α-cristobalite SiO2(101) surface with 4.9 single silanol groups per nm², C atom (in C4H10AlO4; bonded to 3 H and Al) of the adsorbed product of the step O-AlMe(OiPr)* + O3 → O-AlMe(OCMe2-OOOH)* (earlier: AlMe2(OiPr) monomer binds at O-H and loses Me as CH4), adsorbate coverage of 0.61 per nm² / PBEsol ΔSCF on r2SCAN+rVV10 geometries (remark: its lab check passed, but had no case like this; the product may have lower forms) / core-level C 1s binding energy (from the vacuum level of the adsorbate-free surface, calibrated to one measured line) 289.01 eV